Computed values

- rock-salt PbSe (space group No. 225): HSE06 theoretical band gap 0.78 eV; vs experiment: band gap 0.27 eV (approximate)